DFT results

At the DFT (r2SCAN) level, YNi2GeSi (I4mm) shows an electrons per atom (filled shells, Y 4d) of 2.2, a band centre from the Fermi level (filled shells, Y 4d) of -2.84 eV, an electrons per atom (filled shells, Ni 3d) of 8.9, a band centre from the Fermi level (filled shells, Ni 3d) of -2.22 eV, an electrons per atom (filled shells, Ge 4s) of 1.4 and a band centre from the Fermi level (filled shells, Ge 4s) of -9.44 eV.
According to DFT (r2SCAN), UCo2Si2 (I4/mmm) has an electrons per atom (filled shells, U 6d) of 3.0, a band centre from the Fermi level (filled shells, U 6d) of -3.26 eV, an electrons per atom (filled shells, U 5f) of 2.8, a band centre from the Fermi level (filled shells, U 5f) of -0.87 eV, an electrons per atom (filled shells, Co 3d) of 7.9 and a band centre from the Fermi level (filled shells, Co 3d) of -2.19 eV.